optB88-vdW//r2SCAN+rVV10 predicts that the reaction O-H* + HfI4 → O-HfI3* + HI at a full inhibitor layer of butylphosphonic acid (bound by BuPO3H2 + OH* → PC4H10O3* + H2O; 3.4 per nm²) on a-SiO2 slab with 4.1 surface OH per nm² (surface cell area 1.45 nm²) (remark: not checked against measurements; an unconfirmed saddle; one patch of a glass that a learned potential made; the slab has a lower form) has a transition-state energy relative to the separated reactants of 1.01 eV, an E_a from the adsorbed state of 2.70 eV and an E_TS(inhibited) − E_TS(uninhibited), each at its best site of 1.88 eV.

harmonic transition-state theory on rev-vdW-DF2 predicts that cyclo[C(CH2CH3)CH2CH2CHCHCH]* + * → cyclo[C(CH2CH3)CH2CHCHCHCH]* + H* over Ru(10-15) (remark: this method missed its lab check on barriers) has a lg(k_fwd/s⁻¹) at 200 °C of 11.3, a lg(k_fwd/s⁻¹) at 300 °C of 11.5, a lg(k_fwd/s⁻¹) at 400 °C of 11.7, a log₁₀(k_−1/s⁻¹), reverse step, per site with θ = 1 for each reacting adsorbate, T = 300 °C of 7.1 and a reactive sticking coefficient at 300 °C (log10) of 0.0.

harmonic transition-state theory on RPBE//rev-vdW-DF2 predicts that the dissociation of adsorbed NHN into adsorbed N2 and H on Rh(211) (remark: the barrier may be far too high, as the path may not begin at the reactant's lowest pose) has a lg(k_fwd/s⁻¹) at 200 °C of 9.2, a lg(k_fwd/s⁻¹) at 300 °C of 10.1, a lg(k_fwd/s⁻¹) at 400 °C of 10.8 and a log₁₀(k_−1/s⁻¹), reverse step, per site with θ = 1 for each reacting adsorbate, T = 300 °C of -3.1.

r2SCAN+rVV10 predicts that charge-compensated Cd-doped HfO2, space group Pbcn (No. 60), 6.25% cation-site doping, 3.12% of O sites vacant (fully relaxed, single Hf30Cd2O62 SQS) has a mean net Bader charge of Cd of 1.33 e, a mean net Bader charge of Hf of 2.73 e and a mean net Bader charge of O of -1.36 e.

RPBE//r2SCAN+rVV10 predicts that a full inhibitor layer of acetylacetone (enol) (bound by Hacac → C5H7O2* + ½ H2) on bare copper(111) (inhibitor coverage 2.7 nm⁻² (molecules), 1.48 nm² cell) (remark: r2SCAN+rVV10 missed its lab check on layers' densities and losses) has an average ΔE of reaction per molecule of 1.22 eV and a reaction energy for re-adsorption of the most weakly bound molecule of 1.49 eV.

binary-encounter-Bethe (BEB) theory on Hartree-Fock orbitals with an ωB97M-V threshold predicts that gaseous SiF3 (name: silicon trifluoride) (remark: may be wrong, to judge by measurements) has a maximum total EI cross section of 5.03 Å².

transition-state theory on HSE06-D3(BJ)//r2SCAN+rVV10 predicts that tricarbonyl(trimethylenemethane)ruthenium adsorbed on a full inhibitor layer of butylamine (bound by BuNH2 → C4H11N*; 1.7 per nm²) on NH2/NH-terminated amorphous Si3N4 (4.3 NH2/nm², 4.3 NH/nm²) (surface cell area 1.16 nm²) (remark: not checked against measurements; one patch of a glass that a learned potential made; the reference layer relaxed to a lower form; the slab has a lower form; with estimated vibrations) has an Arrhenius activation energy E_a,des for desorption of the intact molecule, T = 250 °C of 0.67 eV, a log10[k_des,mol (s⁻¹)] at 150 °C of 9.5, a log10[k_des,mol (s⁻¹)] at 250 °C of 11.1 and a log10[k_des,mol (s⁻¹)] at 350 °C of 12.1.

r2SCAN on r2SCAN+rVV10 geometries predicts that one HCl molecule in sp²-hybridized amorphous BN (most stable location in one simulation box, center-to-nearest-atom distance in undisturbed glass: 2.63 Å, shortest contact: H···N 1.47 Å) (remark: not checked against measurements; the glass is a bond-switching model; for the intact gas, which may also react with the glass) has a dissolution energy (referenced to the free gas, negative if favorable) of 0.20 eV.

r2SCAN+rVV10 gives the reaction Al-N + HCl → Al-Cl + H-N of one molecule with one Al-N bond in AlN with an amorphous structure (at one 1.92 Å bond picked as typical, with the attacked Al bonded to 4 N, and the leaving N to 4 Al at angles of 102°, 106° and 124° to the bond, in the product) (remark: a learned potential made the glass; other bonds change too; the molecule falls apart with no barrier) a Bader charge on Al at the site of attack of 2.39 e, a partial charge (Bader) on the leaving N of -1.98 e, a Bader effective charge of the Cl atom originating from the molecule of -0.97 e and a Bader charge on the transferred H atom of 0.34 e.

ωB97X-D3(BJ) predicts that the vapor-phase ligand metathesis of InF3 with Al(C2H5)3 giving In(C2H5)F2 and Al(C2H5)2F has an entropy change of the reaction at 298 K and 1 bar of 18.6 J/(mol K) and a ΔZPE of reaction of 4.3 kJ/mol.

B2GP-PLYP-D3(BJ)//ωB97X-D3(BJ) gives the BHF⁺ + H + 2e⁻ channel in electron ionization of gaseous BH2F (remark: not checked against measurements) a thermochemical reaction threshold ΔE(0 K) of 12.31 eV.

ωB97M-V/SMD//B3LYP-D4 predicts that native-oxide Si-H bond rupture by HF in aqueous media (Si(OSiH3)(SiH3)2-H cluster model of the oxide on silicon) (plus 3 explicit H2O, etchant conc. 1 M, proceeding associatively) (remark: this method missed its lab check) has a contribution of the gas-phase electronic energy to Δ‡G at T = 25 °C of 41.0 kJ/mol, an implicit solvation term in ΔG‡ (25 °C) of -20.4 kJ/mol, a zero-point correction to the Gibbs free energy barrier at 25 °C of -2.4 kJ/mol, a thermal enthalpy part of the Gibbs energy barrier at 25 °C of -0.3 kJ/mol and a −TΔS contribution to ΔG‡ at 25 °C of 53.6 kJ/mol.

one-shot HSE06 on r2SCAN+rVV10 orbitals and geometries predicts that a free-standing HfO2 slab (parent phase: monoclinic P21/c, orientation: (011), cation layers: 8) (surface loading of 3 HF for every 37 Å² of each face) (remark: not checked against measurements) has a surface formation energy (mean of both faces, relative to the crystal and free HF at 0 K) of -0.86 J/m², an energy above the monoclinic bulk (space group P21/c), with HF referenced to the free molecule at 0 K of -249.4 meV per cation and a reaction energy per HF taken up by the bare film (negative if exothermic) of -1.917 eV.

PBE0-D3(BJ) gives the gas-phase reaction ZnCl(NC4H8) → ZnCl + NC4H8 (NC4H8: pyrrolidino) a r(Zn-N), leaving ligand, reactant geometry of 1.791 angstrom, a total Mayer-Wiberg bond order to the leaving ligand of 0.55, a relaxed stretching force constant of the bond being broken of 329 N/m, a sum of Bader atomic charges over the leaving ligand in the reactant of -0.49 e and a non-ZPE-corrected dissociation energy to fragments in their unrelaxed geometries of 284 kJ/mol.

transition-state theory on rev-vdW-DF2//r2SCAN+rVV10 predicts that tetrakis(dimethylamido)hafnium adsorbed on a full inhibitor layer of butanethiol (bound by BuSH → C4H9S* + H*; 5.1 per nm²) on clean C54-TiSi2(001) (surface cell area 1.57 nm², p = 10 Pa) (remark: not checked against measurements; the slab has a lower form; with estimated vibrations) has a log10 of the equilibrium fractional coverage by the intact molecule at 250 °C, ignoring reactions of -11.5.

r2SCAN gives an O atom (bonded to 2 In and 1 Ga; to 2 In, 1 Ga and 1 Zn without the defect; 3.07 Å from the defect) at an O vacancy holding one H (charge +1; as H on metal; the missing O was bonded to 3 In; nearest metals In at 2.1 Å, In at 2.3 Å, In at 2.4 Å, In at 2.9 Å and Zn at 3.2 Å) in amorphous 10:1:1 indium-gallium-zinc oxide (remark: not checked against measurements; a learned potential made the glass; without the cell's charged background, about 0.2 eV higher per unit of positive charge; with the core hole its sign may differ) an O 1s binding energy shift in the initial-state approximation, relative to the O mean in the pristine film of -0.06 eV and a defect-induced initial-state shift in the O 1s binding energy of the same atom of 0.17 eV.